Computed values

r²SCAN+D3(BJ)-ATM run on rhombohedral Zr6AlO (R-3), neutral aluminum vacancy defect (v(Al)), 32-atom simulation cell finished: DOS within ~0.4 eV of E_F = 0.932 states/eV per atom